DFT results

* bare TiN(100) versus amorphous Si3N4 with 4.3 NH2 and 4.3 NH per nm², initial uptake of MoF6 after the inhibitor butanethiol (100 Pa; a layer with a one-molecule gap in each cell wherever it stays), precursor at 10 Pa: transition-state theory on optB88-vdW//r2SCAN+rVV10 (no better than guessing on published processes) (remark: r2SCAN+rVV10 missed its lab check on sticking probabilities; first steps on ideal surfaces, not a film's selectivity; one patch of a glass that a learned potential made; the limits are for a further step that takes 1 s or no time; the slab has a lower form; this approach missed its lab check on selectivity; uptake on TiN(100) is rough) lower limit of log10 of the uptake rate on TiN(100) over that on Si3N4 (550 °C) 1.1, upper limit of log10 of the uptake rate on TiN(100) over that on Si3N4 (550 °C) 2.1